Simulation summary

* amorphous-phase InGaZnO4, In atom (bonded to 6 O; 2.79 Å from the defect) at interstitial H (charge +1; as a hydroxyl; nearest metals Ga at 2.3 Å, Zn at 2.4 Å, Zn at 2.6 Å, In at 2.8 Å and In at 2.8 Å): HSE06 on r2SCAN geometries (remark: such values missed their lab check, which had only other elements; a learned potential made the glass; includes a lasting rearrangement of the glass; the sign means little, as η is near 1) ¹¹⁵In C_Q 149 MHz